First-principles data

| Crystal | Symmetry | System | Theory | Remark | Result |
|---|---|---|---|---|---|
| Sr3Sn intermetallic | Pm-3m | - | r²SCAN | - | volume per atom 38.2 Å3/atom |
| Rb3Sn4 | I-43m | - | r²SCAN | - | net magnetic moment μ 0.14 μ_B/atom |
| CaIn2 intermetallic | P63/mmc | (10-12) slab | r²SCAN | - | DFT-r2SCAN adsorption energy of atomic nitrogen -0.22 eV |
| Hf2TcGa2 intermetallic | P4/mbm | (301) slab | r²SCAN | - | surface energy per unit area 2.04 J/m² |
| Fe3CoGa | R-3m | (01-15) surface | r²SCAN | - | surface energy per unit area 2.27 J/m² |
| Mg14CdAl intermetallic | P-6m2 | - | r²SCAN | - | volume per atom 21.8 Å3/atom |
| kesterite CZSiS | I-4 | - | derived from HSE06, and from the study of doping limits (r²SCAN, against HSE06's band edges) | - | energy span from the hole-doping limit to the electron-doping limit 1.09 eV |
| half-Heusler yttrium platinum antimonide | - | - | r²SCAN | - | net magnetic moment μ 0.00 μ_B/atom |
| molybdenum sulfide (Mo15S19) | P63/m | (10-11) slab | r²SCAN | - | surface energy per unit area 0.45 J/m² |
| rhodium thallium lead sulfide (Rh3TlPbS2) | R-3m | (0001) slab | r²SCAN+rVV10 | - | surface energy per unit area 0.89 J/m² |
| L10 PdAg | P4/mmm | (110) surface | r²SCAN | - | vacuum work function 4.76 eV |
| rhodium indium tin selenide (Rh3InSnSe2) | R-3m | - | HSE06 | - | computed smallest valence-to-conduction band separation at the same k-point 0.54 eV; computed band-gap energy (incl. SOC) 0.18 eV |
| Ti2MoPb | Fm-3m | (210) surface | r²SCAN | - | surface energy per unit area 1.60 J/m² |
| Al2Ti5N3 | R-3m | (01-12) surface | r²SCAN | on (01−12), next to Ti | DFT-r2SCAN reaction barrier for NH3 dissociation from the adsorbed molecular precursor 0.84 eV; transition-state (TS) energy for NH3 splitting at the r2SCAN level -0.121 eV |
| ferroelectric lithium metatantalate | - | - | r²SCAN | - | separation between the STH level and the top of the valence band 2.25 eV; STH binding energy 0.79 eV; depth of the self-trapped hole level on O 2.25 eV |
| L21 Cu2HfAl(221) slab | - | - | r²SCAN | - | vacuum work function 3.86 eV |
| zirconium cobalt germanide (ZrCoGe) | Pnma | (101) slab | r²SCAN | - | molecular H2O adsorption energy (DFT, r2SCAN) -0.97 eV |
| Mn2Fe5Al intermetallic | I4/mmm | vacancy: Fe1 | r²SCAN, with the LDA for the positron | - | positron bulk lifetime τ_b 109 ps |
| CdGa4P4S | R3m | point defect F_S | the study of a defect in HSE06 (with r²SCAN's lattice and size correction) | - | HSE06 donor ionization energy 1.07 eV; acceptor transition level of the defect above the valence band maximum (HSE06) 1.28 eV; deepest defect level from the nearest band edge (HSE06) 1.07 eV |
| NaNd3MnTi3O12 | P1 | - | HSE06 | 4f levels left out | computed smallest valence-to-conduction band separation at the same k-point 2.43 eV |
| bismuth scandium aluminum oxide (Bi17Sc6AlO36) | P1 | - | r²SCANh | - | computed VBM–CBM gap 3.38 eV |
| Zn2Sn2AsP3 | C2 | - | HSE06 | - | computed VBM–CBM gap 1.40 eV |
| magnesium aluminum tin nitride (MgAl2SnN4) | I-42m | - | r²SCAN | - | volume per atom 12.0 Å3/atom |
| magnesium zinc tin arsenide (MgZnSn2As4) | I-4 | point defect H_i | r²SCAN+rVV10, against HSE06's band edges | - | min(E_T − E_V, E_C − E_T) for the deepest defect level 0.08 eV; donor level below the CBM 0.08 eV; E_A − E_V 0.90 eV; formation energy of interstitial H⁺ with the Fermi level at the valence band maximum 0.94 eV |
| zirconium titanium antimonide (ZrTi3Sb2) | I4mm | (001) slab | r²SCAN | - | DFT-r2SCAN adsorption energy of atomic hydrogen -0.467 eV |
| In2TeS4 | I4/m | - | r²SCAN+rVV10 | - | minimum eigenvalue of the hole effective-mass tensor 2.25 mₑ; highest hole effective mass in any crystal direction 2.77 mₑ; abs(E_v↑ − E_v↓) 0.00 eV; separation ΔE between the top valence band and the next lower band at the hole band edge 0.42 eV |
| LaAl2Si2 | P-3m1 | (10-13) surface | r²SCAN | - | surface energy per unit area 0.90 J/m² |
| Fe3Al2 intermetallic | R-3m | (02-21) slab | r²SCAN | perhaps lowered by a distortion | surface energy per unit area 1.86 J/m² |
| Sr2MnSbO6 | I4/m | - | r²SCAN+U | - | OH adsorption free energy 0.36 eV; overpotential for the oxygen evolution reaction (OER) 1.04 V; ΔG_O* − ΔG_OH* 2.27 eV; absolute deviation of ΔG_O − ΔG_OH from 1.6 eV 0.67 eV |
| vanadium indium carbide (V2InC) | P63/mmc | - | GGA-PBEsol | - | volume per atom 13.0 Å3/atom |
| Gd3BiO4Br4 | Amm2 | - | r²SCAN | - | computed VBM–CBM gap 3.91 eV |
| VP4 | C2/c | - | r²SCAN | - | site magnetic moment (max.) 1.64 μ_B; saturation magnetization 0.00 T; energy by which FM order is favored over the best competing order -152 meV per magnetic atom |